First-principles data

LiAgBi (P6$_3$/mmc) / r2SCAN / total magnetic moment per atom: 0.00 μB/atom
NaCaHg$_2$ (Fm-3m) / r2SCAN / total magnetic moment per atom: 0.00 μB/atom
LiMg2Tl5 (P4/mmm) / r2SCAN / total magnetic moment per atom: 0.00 μB/atom
GaNbOCl5 (P-1) / r2SCAN+D4 / total magnetic moment per atom: 0.00 μB/atom
Y$_3$Ir (Pnma) / r2SCAN / total magnetic moment per atom: 0.00 μB/atom
Ba2RhBi2 (Imm2) / r2SCAN / total magnetic moment per atom: 0.00 μB/atom
Li2PbSn (I4/mmm) / r2SCAN / total magnetic moment per atom: 0.00 μB/atom
CsHI2 (I4/mcm) / rev-vdW-DF2 / total magnetic moment per atom: 0.00 μB/atom
BeB$_2$ (Fmm2) / r2SCAN / total magnetic moment per atom: 0.00 μB/atom
RbZr3C2O2 (P63/mmc) / r2SCAN / total magnetic moment per atom: 0.00 μB/atom
NaLaSe2 (R-3m) / HSE06 / total magnetic moment per atom: 0.00 μB/atom
Li$_2$OsP$_2$ (P4/mbm) / r2SCAN (remark: the magnetic order is undecided) / total magnetic moment per atom: 0.04 μB/atom
Na$_5$Co$_2$Al$_3$O$_{10}$ (C2/m) / r2SCAN+rVV10 / total magnetic moment per atom: 0.00 μB/atom
RbAlSn (P4/nmm) / r2SCAN / total magnetic moment per atom: 0.00 μB/atom
RbKO (P-62m) / r2SCAN+rVV10 / total magnetic moment per atom: 0.00 μB/atom
Zr$_2$Se$_3$ (C2/c) / r2SCAN / total magnetic moment per atom: 0.00 μB/atom